DFT results

We ran ωB97M(2)//PBE0-D3(BJ) on the gas-phase reaction NbI3 → NbI2 + I (remark: not checked against measurements) and found that its heat of reaction, ΔH, at 298 K is 284.9 kJ/mol.

When the gas-phase abstraction Ir(EtCp)(cod) + OH → Ir(cyclo[CH2CH2CHCHCH2CHCHCH])(EtCp) + H2O (cod: 1,5-cyclooctadiene) is calculated with PBE0-D3(BJ)//ωB97X-D3(BJ) (remark: the same calculation in ωB97M-V missed its lab check on transition metals' reaction enthalpies), the reaction enthalpy ΔH<sub>r</sub> (298 K) is -110.4 kJ/mol.

When the gas-phase reaction MoO2I2 → MoO2I + I is calculated with PBE0-D3(BJ) (remark: not checked against measurements), the heat of reaction, ΔH, at 298 K is 281.4 kJ/mol and the reaction entropy change, ΔS<sub>r</sub>, at 298 K and 1 bar is 147 J/(mol K).

When the gas-phase reaction GeCl3(O2CH) → GeHCl3 + CO2 is calculated with CCSD(T)//PBE0-D3(BJ) (remark: not checked against measurements), the ΔrH(298 K) is -0.6 kJ/mol.

When the gas-phase reaction GaH2Cl → GaH + HCl is calculated with ωB97M(2)//PBE0-D3(BJ) (remark: not checked against measurements), the ΔrH(298 K) is 184.1 kJ/mol.

When the gas-phase reaction RhH(CO)4 → RhH(CO)3 + CO is calculated with rev-vdW-DF2//PBE0-D3(BJ) (remark: not checked against measurements), the heat of reaction, ΔH, at 298 K is 90.6 kJ/mol.

We ran ωB97M-V//PBE0-D3(BJ) on the gas-phase reaction WF3 → WF2 + F (remark: spin-orbit coupling is treated only roughly; a ground state's spin is unsure) and found that its heat of reaction, ΔH, at 298 K is 514.7 kJ/mol.

We ran r²SCAN-D4//PBE0-D3(BJ) on the gas-phase reaction Zn(nPr)2 → ZnH(nPr) + propene (remark: not checked against measurements) and found that its ΔrH(298 K) is 97.5 kJ/mol.